formula	space group	functional	ρ × λ (worst axis) [×10⁻¹⁶ Ω m²]	charge-current spin polarization Pj [%]
Y4Ag3Al	Pmm2	r2SCAN meta-GGA	35.8	10